Simulation summary

BePtSe3 [Pnma]; r2SCAN+rVV10; density 7.54 g/cm³; energy above competing phases 39 meV/atom; cohesive energy 4.23 eV/atom; states at Fermi level 0.04 per eV per atom
La₄MoO₁₄W₃ [C2/m]; r2SCAN+U; density 7.85 g/cm³; energy above competing phases 36 meV/atom
As₃Mn₃Mo [C2/m]; r2SCAN+rVV10; density 6.95 g/cm³; energy above competing phases 32 meV/atom; cohesive energy 4.02 eV/atom; states at Fermi level 0.41 per eV per atom
Au₃P₃Ru [P1̄]; r2SCAN+rVV10; density 11.32 g/cm³; energy above competing phases 63 meV/atom; cohesive energy 4.40 eV/atom; states at Fermi level 0.16 per eV per atom
CoSiTe4 [C2/c]; r2SCAN+rVV10; density 6.80 g/cm³; energy above competing phases 76 meV/atom; cohesive energy 3.40 eV/atom; states at Fermi level 0.43 per eV per atom
NiPo [P4/nmm]; r2SCAN+rVV10; density 9.89 g/cm³; cohesive energy 3.62 eV/atom; states at Fermi level 0.60 per eV per atom
F₁₄K₅Ti₃ [P4/mnc]; r2SCAN+U; density 2.89 g/cm³; energy above competing phases 0 meV/atom
BiO₄Tl [P2₁/c]; r2SCAN; density 9.27 g/cm³; energy above competing phases 42 meV/atom; cohesive energy 3.46 eV/atom
HfMnMo₂ [P1]; r2SCAN; density 10.34 g/cm³; energy above competing phases 63 meV/atom; cohesive energy 5.28 eV/atom; states at Fermi level 0.60 per eV per atom
S₅Zn₃Zr [Pmn2₁]; r2SCAN+rVV10; density 4.08 g/cm³; energy above competing phases 17 meV/atom; cohesive energy 4.16 eV/atom
Cd₂CuO₃ [C2/c]; r2SCAN+U; density 7.66 g/cm³; energy above competing phases 45 meV/atom
O₁₃W₃Zn₇ [P1], ISPIN = 1; r2SCAN; density 7.25 g/cm³; cohesive energy 4.80 eV/atom
YRuVO6 [P-1]; r2SCAN; density 5.17 g/cm³; energy above competing phases 121 meV/atom; cohesive energy 6.04 eV/atom
orthorhombic FeGaO3 [Pna21]; r2SCAN+U; density 5.51 g/cm³; energy above competing phases 10 meV/atom; vs experiment: density = 5.53 g/cm³ (orthorhombic, single crystal, X-ray density, Ga(2-x)Fe(x)O3 with x near 1, X-ray diffraction)
HfGe2N4 [C2/m]; r2SCAN; density 7.56 g/cm³; energy above competing phases 65 meV/atom; cohesive energy 5.42 eV/atom
NiAs-type MgTe; r2SCAN+rVV10; density 4.85 g/cm³; energy above competing phases 23 meV/atom; cohesive energy 3.17 eV/atom; vs experiment: MgTe (phase not stated): cohesive energy = 2.86 eV per atom (heats of formation); MgTe (wurtzite, P63mc): density = 3.85 g/cm³
NiWSiO6 [P1]; r2SCAN+U; density 5.79 g/cm³; energy above competing phases 41 meV/atom
CuF₂LiNaO [P1̄]; r2SCAN; density 3.99 g/cm³; energy above competing phases 52 meV/atom; cohesive energy 4.10 eV/atom
Hf₃Nb₅S₄ [C2/m]; r2SCAN; density 8.53 g/cm³; energy above competing phases 50 meV/atom; cohesive energy 6.26 eV/atom; states at Fermi level 0.44 per eV per atom
Mn3Te2Cl4 [P21/c]; r2SCAN+rVV10; density 4.20 g/cm³; energy above competing phases 77 meV/atom; cohesive energy 3.47 eV/atom
Ge₅Pt₄ [Pnma]; r2SCAN; density 12.28 g/cm³; energy above competing phases 24 meV/atom; cohesive energy 5.09 eV/atom; states at Fermi level 0.30 per eV per atom
BHf₃N₅ [Pbam]; r2SCAN; density 9.91 g/cm³; energy above competing phases 80 meV/atom; cohesive energy 7.15 eV/atom
Cu₅MoO₄ [P1̄]; r2SCAN; density 6.86 g/cm³; energy above competing phases 115 meV/atom; cohesive energy 4.52 eV/atom; states at Fermi level 0.24 per eV per atom
Cu₃O₆Y [P1̄]; r2SCAN; density 5.53 g/cm³; energy above competing phases 75 meV/atom; cohesive energy 4.71 eV/atom
Cu₄IrO₄ [Immm]; r2SCAN; density 7.67 g/cm³; energy above competing phases 130 meV/atom; cohesive energy 4.34 eV/atom; states at Fermi level 0.28 per eV per atom
ZrV2O5 [P21/c]; r2SCAN+U+rVV10; density 5.29 g/cm³; energy above competing phases 27 meV/atom
HfMg₂V [P4/nmm]; r2SCAN; density 5.75 g/cm³; energy above competing phases 59 meV/atom; cohesive energy 3.56 eV/atom; states at Fermi level 0.69 per eV per atom
Cu₂O₆Se [C2]; r2SCAN+rVV10; density 5.07 g/cm³; energy above competing phases 156 meV/atom; cohesive energy 3.64 eV/atom; states at Fermi level 0.43 per eV per atom
Ni₄SiSr [Pnma]; r2SCAN; density 6.47 g/cm³; energy above competing phases 89 meV/atom; cohesive energy 4.43 eV/atom; states at Fermi level 0.77 per eV per atom
TeW [P6₃/m], ISPIN = 1; r2SCAN+rVV10; density 9.48 g/cm³; cohesive energy 5.48 eV/atom; states at Fermi level 0.547 per eV per atom
BaNiO₄Ti [P1]; r2SCAN+U; density 6.00 g/cm³; energy above competing phases 39 meV/atom
V3BC2 [C2/m]; r2SCAN; density 5.57 g/cm³; energy above competing phases 33 meV/atom; cohesive energy 6.57 eV/atom; states at Fermi level 0.50 per eV per atom